Simulation summary

We ran PBEsol (partly with r2SCAN force constants) + T-matrix on Gd_In in Ga1 In1 O4 Zn1 (No. 160) (ordered structure, neutral charge state) (remark: not checked against measurements; the real, disordered material conducts heat much less well) and found that its lowest resonance frequency in phonon scattering from the phase shifts, including broad resonances is 2.2 THz. When Al3 Sc1 (No. 221) (L12, hydrostatic tensile loading) is calculated with r2SCAN (remark: past the first instability in r2SCAN), the lowest phonon frequency at 12% mean linear strain (small-supercell wavevectors, translational modes excluded, negative if imaginary) is -1.72 THz. We ran r2SCAN on a Ga atom (bonded to 4 O; 3.64 Å from the defect) at interstitial H (charge +1; as a hydroxyl; nearest metals Zn at 2.3 Å, Zn at 2.4 Å, Zn at 2.5 Å, Zn at 2.6 Å and In at 2.8 Å) in amorphous 1:3:6 indium-gallium-zinc oxide (remark: such values missed their lab check; a learned potential made the glass; includes a lasting rearrangement of the glass) and found that its ⁷¹Ga C_Q is 18.4 MHz and its η (EFG) is 0.75. We ran BEEF-vdW on rev-vdW-DF2 geometries on an ordered monolayer of the phosphonic acid C18H39O3P (R-PO(OH)2 → RPO3* + H2, R = octadecyl) on bare Al(111) (3.63 molecules per nm², 1 per cell) (remark: this kind of calculation missed its lab check; such changes were mostly too negative; a thicker slab binds a little more weakly) and found that its work function shift ΔΦ on coating is -1.04 eV. We ran PBEsol on the band of the antisymmetric Hf-Cl stretch of Cl bonded to Hf (mixed with the antisymmetric In-O stretch of OH bonded to three In; the lower in wavenumber of 2 such; one mode per cell) at the reacting site after the step O-H* + HfCl4 → O-HfCl3* + HCl on bixbyite In₂O₃(111) hydroxylated to 3.4 bridging OH groups per nm² (1.8 nm² supercell) (remark: such values missed their lab check in r2SCAN+rVV10; the product may have lower forms; less sure, as it couples to atoms that were held) and found that its wave number (harmonic) is 293 1/cm. When Siᵢ in 3C-SiC (3C polytype, charge +3, spin 1/2, about C3v symmetry, nucleus: C with 4 Si at 1.87 to 1.89 Å, 6.45 Å from the atom with the most spin, mean of 6 alike) is calculated with HSE06 (remark: the cell is far too small for this state), the isotropic HFCC for ¹³C is 16.3 MHz, the anisotropic ¹³C HFC A_aniso (A∥ = A_iso + 2A_aniso) is -0.01 MHz, the spin-up minus spin-down electron count in the atom's Voronoi cell is 0.003 electrons and the integrated s spin density inside the atomic PAW sphere is 0.002 electrons. When a C atom (in CH3AlCl; bonded to 3 H and Al) of reacted AlMe2Cl (split into CH3AlCl (on Ga and O) and CH3 (on Ga)) on clean β-Ga₂O₃(010) surface (surface coverage 0.73 nm⁻²) is calculated with PBEsol ΔSCF on r2SCAN+rVV10 geometries (remark: its lab check passed, but had no case like this; the surface is metastable, as it has a lower form; other products may be lower), the C 1s core ionization energy (relative to the vacuum level of the surface with no adsorbate, calibrated using one experimental peak) is 289.39 eV. When an adlayer of cod on Al/Cu-terminated η2-CuAl(001) (axes b < c < a) (1.48 nm² cell, cod: 1,5-cyclooctadiene) is calculated with rev-vdW-DF2 (remark: not checked against measurements; a forced packing, past saturation), the average binding energy per adsorbate at 3.4 per nm², with negative meaning bound is -0.86 eV and the average binding energy per adsorbate at 4.1 per nm², with negative meaning bound is -0.15 eV. We ran r2SCAN on a Zn atom (bonded to 3 O; to 4 O without the defect; 2.76 Å from the defect) at an O vacancy holding two H (charge 0; as two H on metals; the missing O was bonded to 2 In, 1 Ga and 1 Zn; nearest metals In at 2.0 Å, In at 2.2 Å, Ga at 2.3 Å, Zn at 2.8 Å and Ga at 3.3 Å) in amorphous 3:1:2 indium-gallium-zinc oxide (remark: such values missed their lab check; a learned potential made the glass; includes a lasting rearrangement of the glass) and found that its nuclear quadrupole coupling constant C_Q of ⁶⁷Zn is 48.3 MHz and its η (EFG) is 0.59. We ran r2SCAN on the P_Si–P_Si center in beta-Si₃N₄ (No. 176) (spin state with total moment 1 μB for defect charge -1 and 0 μB for defect charge -2) (remark: it has rearranged away from the named sites; one charge is never the lowest (negative U); such values missed their lab check) and found that its Franck–Condon energy E_FC in final charge state -1, from the ground-state geometry of initial charge state -2 is 1.28 eV, its Huang-Rhys parameter for charge state -1, from the relaxed geometry of charge state -2 is 26, its effective phonon energy at charge -1, -1/-2 configuration coordinate is 44 meV, its Franck–Condon energy E_FC in final charge state -2, from the ground-state geometry of initial charge state -1 is 1.27 eV, its Huang-Rhys parameter for charge state -2, from the relaxed geometry of charge state -1 is 22 and its effective phonon energy at charge -2, -1/-2 configuration coordinate is 52 meV. We ran PBEsol on rescaled r2SCAN geometries on B trapped at a vacancy in W (No. 223) (lowest-energy W site) (remark: not checked against measurements) and found that its log10 of the vacancy concentration per host atom required to trap 50% of the B at 100 °C is -45.1, its log10 of the vacancy concentration per host atom required to trap 50% of the B at 400 °C is -25.0 and its log10 of the vacancy concentration per host atom required to trap 50% of the B at 800 °C is -15.8. We ran r2SCAN on HSE06 geometries on the C_O–C_O center in monoclinic ZrO₂ (No. 14) (charge -1, spin 1/2, on the O site with 4 Zr at a mean 2.21 Å and the O site with 3 Zr at a mean 2.09 Å, about C1 symmetry, nucleus: C with 1 C at 1.44 Å and 4 Zr at 2.14 to 2.41 Å, part of the defect, 1.44 Å from the atom with the most spin) (remark: this charge is never the stable one; in a test radical the isotropic part was over 25% off the all-electron value) and found that its isotropic HFCC for ¹³C is 5.35 MHz and its anisotropic ¹³C HFC A_aniso (A∥ = A_iso + 2A_aniso) is 14.8 MHz. When the gas-phase ion-pair formation e⁻ + SnH3(hmds) → SnH3⁻ + hmds⁺ (rearranged) + e⁻ (hmds: bis(trimethylsilyl)amido) is calculated with B2GP-PLYP-D3(BJ)//ωB97X-D3(BJ) (remark: not checked against measurements), the thermodynamic threshold energy at 0 K is 7.28 eV. We ran DD-RSH-CAM on Pb_Ta in B-Ta₂O₅ (No. 15) (remark: this charge state isn't settled) and found that its shortest Pb–O separation, defect charge +1 is 2.07 Å and its Pb displacement from the ideal lattice site, charge state +1 is 0.13 Å. We ran ωB97M-V/SMD//B3LYP-D4 on H₃O⁺-mediated Al–N bond hydrolysis in AlF₂(H₂O)–NHAl(OH)₂(H₂O) (AlN cluster model) in aqueous solution (explicit solvation by 3 extra waters, 1 molar etchant, hydrolytic mechanism) (remark: this method missed its lab check; the metal has fewer neighbors than in many solids, so may react far more easily than its film; the metal may hold too few waters; ωB97M-V's barriers on metals are below measured ones; forms with a further bridge, which can be much lower, were left out) and found that its overall free-energy barrier ΔG‡ (25 °C, largest climb from the reactants or any earlier minimum) is 62.5 kJ/mol and its log10 of the pseudo-first-order Eyring rate constant per bond in s⁻¹ at 25 °C and 1 mol/L etchant is 1.8. When an O atom (neighbours Ga at 1.85 Å (which has 4 O), Ga at 2.08 Å (5 O), In at 2.12 Å (5 O); 2.16 Å from the defect) at an O vacancy (charge +2; the missing O was bonded to 1 In and 3 Ga; nearest metals In at 2.0 Å, Ga at 2.3 Å, Ga at 2.3 Å, Ga at 2.6 Å and Ga at 3.4 Å) in amorphous 1:2:1 indium-gallium-zinc oxide is calculated with r2SCAN ΔSCF (remark: not checked against measurements; a learned potential made the glass; includes a lasting rearrangement of the glass; without the cell's charged background, about 0.2 eV higher per unit of positive charge), the O 1s core-level binding energy shift relative to the O average in the defect-free film is 0.45 eV. We ran HSE06-D3(BJ)//r2SCAN+rVV10 on the etch step (*Si)2(*SiCl)SiCl + Cl(g) → (*Si)(*SiCl)SiCl2 + *Si• (Cl• breaking the Si-Si back bond; biaxially strained by +2%) on Si(100) 2×1 with both atoms of every dimer bearing one Cl (surface unit cell of 1.23 nm²) (remark: this method missed its lab check on barriers; a barrierless path may exist; semilocal DFT tends to lower or remove radicals' barriers; the saddle may be that of another motion) and found that its activation barrier relative to the adsorbed state is 0.05 eV and its reverse reaction barrier is 1.32 eV. We ran ωB97X-D3(BJ) on the activated complex in the gas-phase protolytic reaction between WCl₄F and HF that yields WCl₃F₂ and HCl (reaction path with 2S+1 = 2) and found that its length of the breaking W–Cl bond is 2.57 Å, its Mayer bond order of the breaking W–Cl bond is 0.51, its length of the breaking H–F bond is 1.29 Å, its Mayer bond order of the breaking H–F bond is 0.31, its length of the forming W–F bond is 2.06 Å and its MBO of the forming W–F bond is 0.54. When V_Al near the Al₀.₂₅Ga₀.₇₅N/GaN(0001) interface, with the Al₀.₂₅Ga₀.₇₅N pseudomorphic (6.1 Å deep in Al₀.₂₅Ga₀.₇₅N, from interface 2 (N-polar (0001̄) GaN against Al₀.₂₅Ga₀.₇₅N), 4-fold N coordinated) is calculated with HSE06 (remark: one site in one model; not converged with the cell's size; this method missed its lab check), the effective correlation energy U_eff at charge state -2 is 0.31 eV. When a Zn atom (bonded to 4 O; 2.89 Å from the defect) at an O vacancy holding two H (charge +2; as one H on metal and a hydroxyl; the missing O was bonded to 2 Ga and 1 Zn; nearest metals Ga at 1.9 Å, Ga at 1.9 Å, Ga at 2.9 Å, Zn at 3.0 Å and Zn at 3.3 Å) in non-crystalline Ga-Zn oxide of metal composition Ga:Zn = 1:2 is calculated with HSE06 on r2SCAN geometries (remark: such values missed their lab check; a learned potential made the glass), the nuclear quadrupole coupling constant C_Q of ⁶⁷Zn is 24.1 MHz. We ran r2SCAN on a Σ = 13 (320)[001] symmetrical tilt grain boundary decorated with ruthenium in face-centred cubic Cu (sitting substitutionally on Cu positions, solute excess counted as 1.45 solute atoms per nm²) and found that its nearest-neighbor Ru-Cu distance (shortest) is 2.66 Å, its Bader charge of the Ru solute is -0.14 e and its segregation-induced normal expansion of the grain boundary, relative to the undecorated boundary is 0.00 Å. When the gas-phase protolysis RhF6 + CH3CH(CH3)OH → Rh(CH3CH(CH3)O)F5 + HF is calculated with ωB97M-V//ωB97X-D3(BJ) (remark: this method missed its lab check on transition metals' reaction enthalpies; spin-contaminated; a ground state's spin is unsure; a species has a lower, rearranged form), the H(products) − H(reactants) at 298 K is -150.1 kJ/mol, the free enthalpy of reaction Δ_rG at 100 °C and 1 bar is -146.8 kJ/mol, the free enthalpy of reaction Δ_rG at 200 °C and 1 bar is -145.5 kJ/mol, the free enthalpy of reaction Δ_rG at 300 °C and 1 bar is -144.4 kJ/mol and the free enthalpy of reaction Δ_rG at 400 °C and 1 bar is -143.4 kJ/mol. We ran r2SCAN on vacancy-mediated tungsten diffusion in Al1 C1 V2 (No. 194) (occupying the Al lattice site, associated with a missing Al atom) (remark: this method missed its lab check; diffusion in real samples may be far faster) and found that its activation energy of diffusion with equilibrium vacancies, referenced to bulk Al is 4.50 eV. When one triplet O2 molecule in amorphous CaMgSi₂O₆ network (guest stationary in the most stable position of one cell, its centre 2.24 Å from the nearest atom of the empty glass, nearest guest–host pair O–O at 2.48 Å) is calculated with r2SCAN+rVV10 (remark: a learned potential made the glass; the search can miss sites where the gas takes an electron or reacts), the net Bader charge on the molecule is -0.08 e, the spin moment on the molecule normalized to the free-molecule value is 0.96, the bond length r of the molecule is 1.224 Å, the largest atomic displacement u_max (glass atoms only) is 0.29 Å and the strain energy E_strain of the host glass is 0.20 eV. When one additional N atom incorporated in an amorphous W₃₆Si₁₄N₅₀ matrix (in one cell, at the most stable site, with nearby atoms Si 1.69, W 1.87, W 2.17 Å away) is calculated with r2SCAN (remark: a learned potential made the glass), the ν_min of the three N modes (host fixed) is 365 1/cm, the vibrational wavenumber of N in the frozen host (intermediate of three modes) is 567 1/cm and the wavenumber of the highest of three localised nitrogen modes in a rigid host is 964 1/cm. When the P_N–Nᵢ center in wurtzite GaN (charge 0, spin 1/2, about Cs symmetry, nucleus: Ga with 3 N at 1.92 to 1.97 Å and 1 P at 2.18 Å, 2.18 Å from the atom with the most spin) is calculated with DD-PBE0 on HSE06 geometries, the C_Q(⁶⁹Ga) is 17.4 MHz and the spin-up minus spin-down electron count in the atom's Voronoi cell is 0.014 electrons. When the F_O–Ga_Hf center in Hf1 O4 Zr1 (No. 7) (polar orthorhombic phase, Hf and Zr in alternate (001) planes, charge -1, spin 1/2, on the O site with 2 Hf and 1 Zr at a mean 2.11 Å, about C1 symmetry, nucleus: Zr with 7 O at 2.01 to 2.30 Å, 3.45 Å from the atom with the most spin) is calculated with PBEsol on HSE06 geometries (remark: this charge is never the stable one; the sign means little, as η is near 1), the quadrupolar coupling constant of ⁹¹Zr is 25.5 MHz. We ran r2SCAN on an O atom (bonded to 2 Ga and 1 Zn; 3.40 Å from the defect) at an O vacancy (charge 0; the missing O was bonded to 1 In and 2 Zn; nearest metals Zn at 1.8 Å, In at 1.8 Å, Zn at 1.8 Å, In at 3.4 Å and In at 3.4 Å) in amorphous 1:3:2 indium-gallium-zinc oxide (remark: such values missed their lab check; a learned potential made the glass) and found that its C_Q(¹⁷O) is 4.93 MHz and its η (EFG) is 0.55. When the reaction Si-Si + H2 → Si-H + H-Si of one molecule with one Si-Si bond in amorphous Si₄₀O₇₀ (SiOₓ, x = 1.75) (d(Si–Si) = 2.37 Å, bond selected for a low-lying TS and product, attacked Si bonded to 3 O + 1 Si, leaving Si bonded to 3 O + 1 Si, angles 107°, 110°, 112° to the bond) is calculated with r2SCAN+rVV10 (remark: the glass is a bond-switching model), the zero-point energy correction to the pre-reaction complex energy (relative to the free gas and the empty glass) is 0.05 eV and the ZPE correction to ΔE_rxn (relative to the separated gas molecule and glass) is 0.24 eV. When interstitial oxygen in amorphous indium gallium zinc oxide (In:Ga:Zn = 2:1:1) (site whose relaxed geometry at charge 0 is a peroxide anion, neighbors In at 2.12 and 2.22 Å for one O, Zn at 2.01 Å and In at 2.16 Å for its partner, E_F at the bottom of the conduction band, ½O₂ as reference) is calculated with DD-PBE0 (remark: a learned potential made the glass; not checked against measurements, and a related check on crystals missed; a single hole may be bound too weakly; one site in one model), the energy of formation for charge state -1 is 0.24 eV. We ran PBEsol ΔSCF on r2SCAN+rVV10 geometries on an O atom (in C5HF6O2; bonded to C, and to Zn of the surface) of reacted hexafluoroacetylacetone (enol) (split into C5HF6O2 (on Zn) and H (on O)) on ZnO(101̄0) (wurtzite), hydroxylated, with 3.0 terminal OH/nm², 3.0 bridging OH/nm² and 3.0 H₂O/nm² (surface coverage 0.75 nm⁻²) (remark: not checked against measurements; other products may be lower) and found that its O 1s chemical shift relative to O bonded to C in gas-phase Hhfac is -2.38 eV. When an O atom (bonded to 4 In; 2.64 Å from the defect) at an O vacancy holding two H (charge 0; as two H on metals; the missing O was bonded to 4 In; nearest metals In at 2.1 Å, In at 2.2 Å, In at 2.3 Å, In at 2.4 Å and Ga at 3.2 Å) in amorphous 4:1:1 indium-gallium-zinc oxide is calculated with HSE06 on r2SCAN geometries (remark: such values missed their lab check; a learned potential made the glass), the C_Q(¹⁷O) is 2.37 MHz.